DFT results

At the mBEEF level, an Au2In3(0001) slab [#194] (film thickness 13.2 Å) shows a work function φ of 3.98 eV.
At the optB88-vdW level, MgAl2Se4 [#82] shows a computed largest spacing between adjacent energy levels near the Fermi level of 2.707 eV and a computed E_gap (HOMO-LUMO) of 2.707 eV.
According to vdW-DF3-opt1, lead replacing gallium (PbGa) in Rh2Ga2Ge [#164] (1 out of 12) has a mean density of states in a window of roughly ±0.4 eV centred on EF of 0.481 states/eV per atom.
According to LDA, a neutral bromine vacancy (VBr) in Ag2RhBr6 [#162] (relative to the pure elements, supercell of 27 atoms) has an E_f of 2.06 eV.
According to HSE06, aluminum replacing indium (AlIn) in BaAg3In4 [#123] (with 25% aluminum) has a mean density of states in a window of roughly ±0.4 eV centred on EF of 0.388 states/eV per atom.
According to PBEsol, the (010) surface of Ta4Au [Fmmm] (9.0 Å film) has a work function φ of 4.80 eV.
According to optB88-vdW, Ag substituting for Pt in LaPtPdGa2 [Cmme] (1 in 6) has a mean density of states in a window of roughly ±0.4 eV centred on EF of 0.617 states/eV per atom.
At the PBEsol level, Mg2Ge [#157] shows a mean density of states in a window of roughly ±0.4 eV centred on EF of 0.240 states/eV per atom.
At the PET-OMAD-S (machine-learned potential) level, Ba2LaRu6Sb6 [Fmmm] shows a bulk elastic modulus of 88 GPa.
At the PBEsol level, copper replacing palladium (CuPd) in HfCoPdIn [#216] (1 out of 8) shows a length of lattice vector a of 6.324 Å, an average distance from the impurity site to the 8 nearest atoms of 2.702 Å and a relative change in mean atomic volume of -0.698 %.
According to r2SCAN, a Zr3Co2Cu(1 1 0) slab [#123] (film thickness 6.7 Å) has an E_surf of 1.65 J m⁻².
According to HSE06, a neutral C vacancy (site 4 of 4) in Nb2MoAlC2 [P3m1] (48-atom cell, from the pure elements) (remark: doubtful: it includes the strain energy of another functional's geometry) has an E_f of -0.10 eV.
According to optB88-vdW, a neutral ruthenium-on-titanium antisite (RuTi) (next to 1 Al, 8 Ru and 5 Ti) in Ti5Ru8Al3 [#10] (relative to the pure elements, supercell of 32 atoms) (remark: doubtful: it includes the strain energy of another functional's geometry) has an E_f of 2.61 eV.
At the r2SCAN level, the (100) surface of BaRuIrAs2 [I-4m2] (8.2 Å film) shows an E_surf of 1.16 J m⁻².
At the r2SCAN+D3(BJ) level, Hf4ZrSe6Te4 [P3m1] shows a mean density of states in a window of roughly ±0.4 eV centred on EF of 0.171 states/eV per atom.
According to r2SCAN, Ti3NiAg2Al15 [Cm] has a mean density of states in a window of roughly ±0.4 eV centred on EF of 0.453 states/eV per atom and a ΔE_mix vs. R3m TiNiAl5 and R3m TiAgAl5 of 12.83 meV/atom.
At the MACE-MPA-0 (machine-learned potential) level, IrGaO4 [#109] shows a bulk elastic modulus of 189 GPa.
At the PBEsol+DMFT level, oxygen replacing nitrogen (ON) in FeCo2InN [#123] (1 out of 6) shows a largest paramagnetic-state d-shell local moment at long times of 1.750 Bohr magnetons and a largest instantaneous d-shell magnetic moment of 2.269 Bohr magnetons.
According to HSE12s, Bi substituting for Ge in Sc4Rh7Ge6 [Im-3m] (16.7% Bi) has a mean density of states in a window of roughly ±0.4 eV centred on EF of 0.299 states/eV per atom.
According to r2SCAN+rVV10, an AgNi2GaF8(0 1 0) slab [#65] (film thickness 10.1 Å) has a largest local magnetic moment (spin contribution) of 1.760 Bohr magnetons.
According to r2SCAN, Hf2Ni4ZnAl [P-3m1] has a cell volume per atom of 14.1 Å³ per atom.
At the HSE06 level, a nanosheet of SnZnSSe (remark: doubtful) shows an ionisation energy of 6.18 eV.
According to optPBE-vdW, a (110)-oriented film of Mn2As (thickness ~8 Å, Cu replacing the outermost Mn atoms) has a mean density of states in a window of roughly ±0.2 eV centred on EF of 0.714 states/eV per atom, a spin polarisation near the Fermi level of 25.72 % and a largest local magnetic moment (spin contribution) of 2.600 Bohr magnetons.
At the WC level, indium replacing tantalum (InTa) in M'-YTaO4 (1 out of 4) (remark: doubtful: it includes the strain energy of another functional's geometry) shows a substitution energy of 9.34 eV.